Calculated properties

PBEsol predicts that oxygen-deficient Al-doped rutile TiO2 (2 Ti-site Al and 1 O vacancy in 8 f.u.) (lowest arrangement found, (110) film strained 50% of the way to the lattice of MoO2, space group Cm, the ideal rutile cell's axes a ≤ b) (remark: not checked against measurements) has a unit cell parameter a of 4.638 Å, a lattice constant b of 4.638 Å, a c-axis lattice constant of 2.861 Å, a formula unit volume Vfu of 30.77 Å³ and a maximum angular distortion of the unit cell from 90° of 0.5 degrees.
ωB97M-V//ωB97X-D3(BJ) gives the gas-phase ion-pair formation e⁻ + 4-MeC6H4NH2 → C7H8N⁺ (SMILES Cc1ccc([NH])cc1) + H⁻ + e⁻ (parent molecule: 4-methylaniline) (remark: not checked against measurements) a thermodynamic energy threshold E_thr at 0 K of 10.62 eV.
binary-encounter-Bethe (BEB) theory on Hartree-Fock orbitals with an ωB97M-V threshold gives gaseous AcOEt (name: ethyl acetate) (remark: not checked against measurements) a peak position of the electron-impact ionization cross section of 86 eV.
rev-vdW-DF2 predicts that surface-bound Ta[N(CH3)2]4 on TaSi2(10-12) with silicon termination has a nearest-neighbour distance from adsorbate Ta to surface Ta of 2.88 Å, a shortest Ta-Si distance (adsorbate Ta, surface Si) of 2.91 Å, a shortest N-Si distance (adsorbate N, surface Si) of 1.89 Å, a max. Ta-N bond length (adsorbate) of 2.35 Å and a max. C-N bond length (adsorbate) of 1.48 Å.
r2SCAN predicts that a V_Zr center in monoclinic zirconium oxide (space group P2_1/c, no. 14) (net spin 0 μB at charge -2 and 1 μB at charge -3, in a metastable form at charge -3) (remark: one charge is never the lowest (negative U); one vibration describes it poorly; such values missed their lab check) has an effective phonon energy ħΩ in charge state -2, along the -2/-3 configuration coordinate of 72 meV and an effective phonon energy ħΩ in charge state -3, along the -2/-3 configuration coordinate of 33 meV.
rev-vdW-DF2 predicts that the Mo(NH3)(CO)5 adsorbate on the mixed molybdenum/nitrogen termination of beta-Mo2N(001) has a Bader net charge Q_ads of -2.41 e, a ΔWF on adsorption, 1.62 nm² per adsorbate of 0.33 eV and a highest-frequency harmonic mode of the adsorbate of 3461 1/cm.
PBEsol predicts that a stepped Mo(110) surface with a single Cu adatom at a close-packed step (remark: the same calculation in r2SCAN+rVV10 missed its lab check on barriers) has an upper-terrace diffusion barrier (hopping) of 0.263 eV, an activation energy for adatom hopping along the foot of the step of 0.367 eV, an interlayer hopping barrier Ea, upper step edge → lower terrace of 0.563 eV, a ΔEES for the hopping mechanism, ETS(descent) − ETS(terrace) of 0.395 eV, a step-edge exchange barrier for downward transport, referenced to the adatom at the upper edge of 1.012 eV and an Ehrlich–Schwoebel barrier for exchange (step-descent saddle energy minus terrace saddle energy) of 0.844 eV.
r2SCAN on r2SCAN+rVV10 geometries predicts that intact adsorbed HfCp2Me2 on (2×2)-O/Ru(0001) (0.25 ML, hcp hollow) (coverage 0.99 per nm²) (remark: at best metastable, as a reacted form is lower) has a Φ (with adsorbate) of 3.42 eV.
HSE06 ΔSCF gives the mean line of the regular O atoms inside the amorphous SiO2 in a stack of a-SiO2/β-Ga2O3(-201) (remark: one small model of the interface; includes this model's interface dipole) a core-level O 1s binding energy (from the valence band maximum of β-Ga2O3, calibrated to one measured line) of 529.28 eV.
r2SCAN predicts that cubic cobalt disilicide (CoSi2) (space group Fm-3m, no. 225) (fluorite-type structure, in biaxial tension in (111), equal strains in the plane, free along its normal) has an εzz at εxx = εyy = 0.8% of -0.6 %, an εzz at εxx = εyy = 2% of -1.4 % and an εzz at εxx = εyy = 4% of -2.6 %.
transition-state theory on ωB97M-V//PBE0-D3(BJ) predicts that the gas-phase reaction ZnH(NiPr2) → ZnH2 + iPrN=CMe2 (remark: not checked against measurements) has a log10 of the high-pressure-limit unimolecular rate constant k∞ in s⁻¹ at 200 °C of -4.7, a log10 of the high-pressure-limit unimolecular rate constant k∞ in s⁻¹ at 300 °C of -1.5 and a log10 of the high-pressure-limit unimolecular rate constant k∞ in s⁻¹ at 400 °C of 0.7.
RPBE//r2SCAN+rVV10 predicts that the removal of one surface atom as AlF(g) on F-covered Al(110) at a coverage of 6.7 F atoms/nm², starting from the clean surface (0.90 nm² cell) (remark: not checked against measurements; a rebuilt layer, which a real surface needn't reach; an upper bound) has a lowest removal energy found among the sites, with any ligands supplied by the surface of 1.72 eV.
LAK on r2SCAN geometries gives an O atom (bonded to 1 In, 1 Ga and 1 Zn; 3.89 Å from the defect) at interstitial H (charge -1; as a hydroxyl; nearest metals Zn at 2.4 Å, In at 2.7 Å, In at 2.8 Å, Zn at 2.9 Å and In at 2.9 Å) in low-density a-InGaZnO4 (ρ = 4.75 g/cm³) (remark: such values missed their lab check; a learned potential made the glass; metals trap two of the electrons, and in HSE06 such forms are almost never as stable as charge +1; includes a lasting rearrangement of the glass) a nuclear quadrupole coupling constant C_Q of ¹⁷O of 4.26 MHz.
ωB97M-V//r2SCAN+rVV10 predicts that HI adsorbed on OH-terminated amorphous HfO2 (6.7 OH nm⁻²) (coverage 0.84 per nm², reacted: split into I (on Hf) and H (on O), 1 I-H bond opened) (remark: not checked against measurements; one small patch, and a learned potential made the glass; other products may be lower) has an adsorption energy of the reacted state relative to the gas-phase molecule (negative if exothermic) of -1.57 eV.
r2SCAN+rVV10 gives the removal of one surface atom as SiH4(g) on rearranged form of bare C54-TiSi2(001), after adsorbing 15.3 H per nm² (1.57 nm² cell) (remark: not checked against measurements; a rebuilt layer, which a real surface needn't reach; an upper bound) a lowest removal energy found among the sites, with any ligands supplied by the surface of 1.65 eV.
r2SCAN-D4//ωB97X-D3(BJ) predicts that the gas-phase ion-pair formation e⁻ + MoCpMe(CO)3 → MoCp(CO)3⁺ + CH3⁻ + e⁻ (remark: not checked against measurements) has a thermodynamic energy threshold E_thr at 0 K of 9.33 eV.
transition-state theory on ωB97M-V//r2SCAN+rVV10 predicts that the reaction O-[C5H13O2Si]* + MoO2Cl2 → O-MoO2Cl* + [C5H13O2Si]Cl at a full inhibitor layer of trimethoxy(propyl)silane (bound by Si(nPr)(OMe)3 + H* → SiC5H13O2* + CH4O; 0.7 per nm²) on methylated amorphous SiO2 (a model of SiOCH), with 2.8 Si-CH3 and 1.4 OH per nm² (1.45 nm² cell, gas at 10 Pa) (remark: not checked against measurements; one patch of a glass that a learned potential made; the slab may have a lower form; with estimated vibrations) has a log10 of the net rate per site in s⁻¹ at 250 °C, ignoring competing reactions of -8.4, a log10 of the net rate per site in s⁻¹ at 400 °C, ignoring competing reactions of -6.6 and a log10 of the net rate per site in s⁻¹ at 550 °C, ignoring competing reactions of -5.4.
HSE06 predicts that Re substitutional at the W site of freestanding single-layer 2H-WSe2 (remark: a hybrid suits the metal reservoir poorly; not checked against measurements) has a zero-charge defect formation energy, elemental metal reservoirs hcp Re and bcc W of 1.50 eV.
rev-vdW-DF2//r2SCAN+rVV10 predicts that SiMe3(NMe2) adsorbed on bare monoclinic WO3(001) (coverage 0.92 per nm², intact) (remark: not checked against measurements) has an E_slab+ads − E_slab − E_ads,free of -0.64 eV.
rev-vdW-DF2 gives RhO(CH2CHCHCH2) adsorbed on Rh(211) a nearest-neighbour distance from adsorbate Rh to surface Rh of 2.59 Å, a shortest C-Rh distance (adsorbate C, surface Rh) of 2.09 Å, a shortest O-Rh distance (adsorbate O, surface Rh) of 2.00 Å, a r(Rh–C) within the adsorbate of 2.39 Å, a longest C–C bond in the adsorbed species of 1.49 Å and a r(Rh–O) within the adsorbate of 1.99 Å.
r2SCAN ΔSCF predicts that a nearest-neighbor Si_Ga–O_As pair in zinc blende gallium(III) arsenide (charge +2, atom: Si with 1 O at 1.63 Å and 3 As at 2.40 to 2.48 Å, part of the defect) (remark: such values missed their lab check; one k-point can split like atoms by about 0.3 eV; the frozen core may make Si's shifts 10 to 20% too large) has a Si 2p binding energy minus that of silicon substituting for gallium in charge state +1 of 0.54 eV, a Si 2p initial-state CLS vs. Si_Ga (q = +1) of 0.24 eV and a final-state contribution to the Si 2p core-level shift relative to Si on the Ga site in charge state +1 of 0.30 eV.
HISS predicts that an O vacancy with added NH near the interface of amorphous HfO2 on amorphous InGa3Zn2O8 (0.7 Å into the amorphous InGa3Zn2O8 from interface 1) (remark: one site in one model; a nearby site is lower; a lower state of another sort isn't counted; a lower structure may be missing; includes a wider rearrangement of the stack; not checked against measurements) has an E_bind (>0 = bound) relative to free NH•, charge +2 before and after of 1.70 eV.
ωB97M-V//ωB97X-D3(BJ) predicts that Br loss from LaCl2Br⁺ to give LaCl2⁺ in the gas phase (remark: not checked against measurements) has a dissociation energy D_0 of 0.79 eV.
r2SCAN+rVV10 gives the tetragonal (P42/nmc) phase of Hf0.5Zr0.5O2 doped with Sc on 18.8% of cation sites, with 4.69% of the O sites vacant for charge compensation (stress-free, one quasi-random Hf13Zr13Sc6O61 cell) (remark: not checked against measurements; the tetragonal cell is distorted, and is tetragonal only on average; nearer to cubic than to tetragonal) a B_VRH of 206 GPa and a VRH shear modulus of 59 GPa.
r2SCAN+rVV10//rev-vdW-DF2 gives an adlayer of EtCp on Ni/Si-terminated NiSi(010) (axes b < a < c) (1.73 nm² cell) (remark: not checked against measurements; lies above a mixture of thinner and denser layers in rev-vdW-DF2) an average formation energy per adsorbate with respect to CH4 and H2 gases, 4.0 adsorbates/nm² of 7.21 eV.
LAK on r2SCAN geometries predicts that an O atom (bonded to 4 Zn; 3.28 Å from the defect) at an O vacancy holding one H (charge +1; as H on metal; the missing O was bonded to 1 In and 4 Zn; nearest metals Zn at 1.8 Å, Zn at 2.2 Å, In at 2.2 Å, Zn at 2.6 Å and Zn at 2.7 Å) in amorphous oxide of In and Zn in the atomic ratio 1:5 (remark: such values missed their lab check; a learned potential made the glass) has a nuclear quadrupole coupling constant C_Q of ¹⁷O of -2.31 MHz.
HSE06 gives a Br_Se center in wurtzite cadmium(II) selenide (remark: this method missed its lab check) an upper limit of the stable charge-state range of 1 e and a lowest value of q among the stable charge states of 0.00 e.
PBE0-D3(BJ)//ωB97X-D3(BJ) gives dissociative electron capture by gaseous BH3 to give BH2⁻ and atomic hydrogen (remark: not checked against measurements; a ground state's spin is unsure) a thermodynamic energy threshold E_thr at 0 K of 3.91 eV.
ωB97X-D3(BJ) predicts that gaseous OsOCl⁻ (singlet, anion of: chlorooxoosmium) has a stockholder (Hirshfeld) charge on Os of -0.28 e, a stockholder (Hirshfeld) charge on O of -0.36 e and a stockholder (Hirshfeld) charge on Cl of -0.35 e.
rev-vdW-DF2 predicts that CoH(PF3)4 on the mixed cobalt/silicon-terminated CoSi (100) surface (remark: this method missed its lab check on binding energies) has a Gibbs adsorption energy within the harmonic approximation at 200 °C and 10 Pa of 0.62 eV, a Gibbs adsorption energy within the harmonic approximation at 300 °C and 10 Pa of 0.89 eV and a Gibbs adsorption energy within the harmonic approximation at 400 °C and 10 Pa of 1.17 eV.
scalar-relativistic MP2 predicts that a two-atom system of uncharged S and Ar in free space (lowest electronic state found, classical scattering by the repulsive part of the potential, by centre-of-mass energy) (remark: not checked against measurements; less sure, as one determinant describes the pair poorly) has an elastic momentum-transfer cross section Qm at 3000 eV of 0.355 Å².
r2SCAN gives a F_O center in α-aluminium oxide (charge +1) a F off-site displacement Δr of 0.12 Å.